DFT-r2SCAN gives Fe2 Ir1 Nb1 (P4/mmm) a volume of 13.7 Å³/atom.